formula & symmetry & case & theory & remark & result \\
\hline
thermally activated ALD of Mo on molybdenum (110) with a MoO2Cl2 half-cycle followed by the AlH3(N(CH3)3) half-cycle & - & doses: 10 Pa for 2 s then 100 Pa for 10 s, with 5 s purges & a mean-field microkinetic model on optB88-vdW//rev-vdW-DF2 (worse than guessing on published processes) & this model missed its lab check; saturation is unsure, as dense layers rebuild the surface; the cycles deposit an excess of the co-reactant's metal, with solid Al2O3 favoured; the co-reactant alone keeps depositing its own metal & net Mo GPC at 100 °C 0.00 atoms/nm²; net Mo GPC at 200 °C 0.010 atoms/nm²; net Mo GPC at 300 °C 0.00 atoms/nm²; net Mo GPC at 400 °C 0.00 atoms/nm² \\
β-Si3N4(0001) surface terminated with 6.0 OH nm⁻² and 6.0 NH nm⁻² & - & reaction N-H* + Hf(NMe2)4 → N-Hf(NMe2)3* + HNMe2 (Hf(NMe2)4 = tetrakis(dimethylamido)hafnium) at a full inhibitor layer of (dimethylamino)trimethylsilane (bound by SiMe3(NMe2) + H* → SiC3H9* + C2H7N; 2.0 per nm²), less one molecule per cell,, A = 1.50 nm², P = 10 Pa & transition-state theory on HSE06-D3(BJ)//r2SCAN+rVV10 & not checked against measurements; an unconfirmed saddle; other bonds change too; the slab has a lower form; with estimated vibrations & log10 of the site-normalized net reaction rate in s⁻¹ at 150 °C, with competing channels neglected -4.2; log10 of the site-normalized net reaction rate in s⁻¹ at 250 °C, with competing channels neglected -3.8; log10 of the site-normalized net reaction rate in s⁻¹ at 350 °C, with competing channels neglected -3.6 \\
aqueous conversion of [Ta(O2)(OH)3(H2O)2] (distorted pentagonal bipyramidal, singlet, ligand bound by 2 O) to [Ta(O2)(OH)3(H2O)] (octahedral, singlet, ligand bound by 2 O) & - & balanced by liquid water; ligand, in any protonation state: peroxide & r2SCAN-D4/SMD//B3LYP-D4 with no outer waters & not checked against measurements & standard free energy change ΔG° at 25 °C 12.1 kJ mol⁻¹ \\
polar Pca2₁ Hf0.5Zr0.5O2 containing Sr on 3.12% of cation sites together with compensating O-site vacancies on 1.56% of O sites & - & coherently strained (111) film, +1% biaxial, disorder represented by one Zr16Hf15SrO63 quasirandom cell, single ferroelectric domain, 1-axis long, 3-axis parallel to the fluorite-referenced polarization & r²SCAN & not checked against measurements & C11 317 GPa; C22 370 GPa; C33 371 GPa; C23 118 GPa; C13 91 GPa; C12 118 GPa \\
free-standing (101) slab of polar orthorhombic (Pca21) HfO2 with 8 cation layers & - & polar axis [001], clean surfaces, cell relaxed in plane, unrelaxed areas, surfaces named by the polarization before relaxation & r2SCAN+rVV10 & not checked against measurements; the film left that phase as it relaxed, and what it became depends on the search & cation interlayer distance d_7,8, counted from the positive polar face 1.786 Å \\
amorphous InGaZnO_x (In/Ga/Zn molar ratio 1/3/6) & - & O atom (bonded to 1 Ga and 3 Zn; 3.24 Å from the defect) at interstitial H (charge -1; as a hydroxyl; nearest metals Zn at 2.4 Å, Zn at 2.4 Å, In at 2.6 Å, Zn at 2.7 Å and Zn at 2.7 Å) & r²SCAN & such values missed their lab check; a learned potential made the glass; metals trap two of the electrons, and in HSE06 such forms are almost never as stable as charge +1 & ¹⁷O QCC (C_Q) 2.31 MHz; quadrupolar asymmetry 0.54 \\
gaseous Co(CO)(NO) & - & name: carbonyl(nitrosyl)cobalt & ωB97M-V without VV10//ωB97X-D3(BJ) & spin-contaminated & dipole moment μ 3.14 D \\
gas-phase dissociative ionization e⁻ + Si(SiMe3)Cl2 → SiCl2 + SiMe3⁺ + 2 e⁻ & - & - & r2SCAN-D4//ωB97X-D3(BJ) & not checked against measurements & 0 K thermochemical threshold energy 8.22 eV \\
production of NH2⁻ plus IrCl by dissociative attachment of a free electron to vapor-phase IrCl(NH2) & - & - & r2SCAN-D4//ωB97X-D3(BJ) & not checked against measurements; a ground state's spin is unsure & 0 K thermochemical threshold energy 3.05 eV \\
diamond (C) & - & substitutional Er impurity, q = -1 & r²SCAN & - & nearest-neighbor Er–C distance (4 C atoms) 1.98 Å; force constant k of the Er–C stretch (4 nearest C atoms) 32.7 eV/Å² \\
the reaction N2H4* → 2 NH2* on Rh(111) precovered with 2.0 CH2CHCH2 per nm² & - & 1.01 nm² cell & rev-vdW-DF2 & not checked against measurements & reaction energy for separately adsorbed reactants and products -1.48 eV \\
amorphous InGaZnO4 with 6.9 OH per nm² & - & C atom (in CH4AlO; bonded to 3 H and Al) of the adsorbed product of the step O-AlMe2* + H2O → O-AlMe(OH)* + CH4 (earlier: AlMe3 monomer binds at O-H and loses Me as CH4), coverage 0.86 per nm² & HSE06 ΔSCF on r2SCAN+rVV10 geometries & not checked against measurements; one small patch, and a learned potential made the glass; the surface is metastable, as it has a lower form; the product may have lower forms & ΔBE(C 1s) vs. C bonded to 3 H and Al in AlMe3(g) -1.61 eV \\
reaction Si2H6* → 2 SiH3* on Si-terminated C54-TiSi2(111) precovered with 8.8 Si per nm² & - & A = 1.36 nm² & rev-vdW-DF2 & not checked against measurements & reaction energy for separately adsorbed reactants and products -0.87 eV \\
gas-phase reaction Nb(NEt2)5 → Nb(NEt2)4 + NEt2 & - & - & a collision-limit estimate on r2SCAN-D4//PBE0-D3(BJ) & not checked against measurements & log10 of the upper limit to the high-pressure-limit rate constant (s⁻¹) at 200 °C 2.0; log10 of the upper limit to the high-pressure-limit rate constant (s⁻¹) at 300 °C 5.5; log10 of the upper limit to the high-pressure-limit rate constant (s⁻¹) at 400 °C 7.9 \\
diamond-cubic Ge & Fd-3m & Se on Ge's site, net spin 1 μB at charge +1 and 0 μB at charge 0 & HSE & such barriers missed their lab check, and real ones can be far lower & Marcus barrier height for electron trapping at the defect with charge +1 0.86 eV \\
an isolated pair of neutral Zn and W atoms & - & lowest electronic state found, relative to the separate atoms & scalar-relativistic ωB97M-V & not checked against measurements & energy relative to the separated atoms at R = 0.35 Å 7795.9 eV; energy relative to the separated atoms at R = 0.4 Å 5257.1 eV; energy relative to the separated atoms at R = 0.45 Å 3676.7 eV; energy relative to the separated atoms at R = 0.5 Å 2640.3 eV; energy relative to the separated atoms at R = 0.6 Å 1407.4 eV; energy relative to the separated atoms at R = 0.7 Å 763.8 eV \\
diamond cubic Si & Fd-3m & Sb on Si's site next to Zn on Si's site, charge 0, spin 1/2, about Cs symmetry, nucleus: Si with 1 Zn at 2.32 Å and 3 Si at 2.33 to 2.34 Å, 4.01 Å from the atom with the most spin & r2SCAN on HSE06 geometries & probably depends on the cell's size; rough, as it's sensitive to the k-mesh; the isotropic part lacks core polarization & ²⁹Si Fermi contact term 6.89 MHz; ²⁹Si anisotropic hyperfine parameter b (with A∥ = a + 2b) -1.22 MHz \\
interstitial H in amorphous In-Zn oxide (In:Zn = 2:1) & - & charge -1, as a hydroxyl whose O is bonded to Zn at 1.98 Å, Zn at 2.22 Å, In at 2.28 Å, with the next O 1.79 Å from H & r²SCAN & a learned potential made the glass; this method's wavenumbers just missed their lab check & harmonic O–H bond-stretching wavenumber 3257 cm-1; r(O–H) 0.990 Å; Bader charge of the hydrogen atom 0.58 e \\
bimolecular gas-phase abstraction step SiH3 + SnCl2 → SiH3Cl + SnCl & - & - & transition-state theory with Eckart tunneling on ωB97M-V//ωB97X-D3(BJ) & overstated, as the saddle lies below the reactants & log10 per-collision reaction probability (HPL, 100 °C) -0.1; log10 per-collision reaction probability (HPL, 200 °C) -0.7; log10 per-collision reaction probability (HPL, 300 °C) -1.3; log10 per-collision reaction probability (HPL, 400 °C) -1.7 \\
Ru2Si & Pnma & Ru vacancy, site of multiplicity 4 and symmetry .m., lowest such form found & RPBE + dilute-defect thermodynamics & the same calculation in r2SCAN missed its lab check on diffusion in compounds & apparent defect formation energy at 300 °C, stoichiometric composition 1.38 eV; effective formation energy at 300 °C with 0.2 at.% excess Ru 1.72 eV; effective formation energy at 300 °C with 0.2 at.% excess Si 1.05 eV \\
gaseous CFClI⁺ & - & singlet, cation of: chlorofluoroiodomethyl radical & ωB97X-D3(BJ) & - & Hirshfeld charge on C 0.19 e; Hirshfeld charge on F 0.07 e; Hirshfeld charge on Cl 0.28 e; Hirshfeld charge on I 0.46 e \\
an isolated pair of neutral Mo and Pd atoms & - & lowest electronic state found, head-on collision, by centre-of-mass energy & scalar-relativistic Hartree-Fock & not checked against measurements & closest-approach distance at 3000 eV 0.4881 Å \\
Si2ON2 & No. 36 & Ta replacing Si (Ta_Si) & HSE & spin-orbit coupling matters here, and is left out; less sure for a partly filled d or f shell; the host's gap may be too narrow; this method missed its lab check & E(0/1+) - E_VBM 3.76 eV; donor ionization energy (0/1+) 2.83 eV; E(2-/0) - E_VBM 5.12 eV; E_CBM - E(2-/0) 1.47 eV \\
phosphosilicate glass with one P to eight Si (modelled as Si32P4O74) & - & reaction Si-O + HF → Si-F + H-O of one molecule with one Si-O bond, at one 1.6 Å bond picked for a low transition state, with the attacked Si bonded to 4 O, and the leaving O to 2 Si at an angle of 147° to the bond & r2SCAN on r2SCAN+rVV10 geometries & the same calculation in r2SCAN+rVV10 missed its lab check on reaction energies; the glass is a bond-switching model; the molecule splits at another bond first & product-state energy with the free molecule plus empty glass as the zero of energy (negative = more stable) 0.11 eV \\